compound & case & functional & calculated band gap [eV] \\
\hline
MoSeTe & freestanding sheet & HSE06@PBE & 1.69 \\